DFT results

Task: estimate the DFT (r2SCAN) result for In2IBr (Pmma).
Answer: electronic contribution to the dielectric constant from r2SCAN 8.16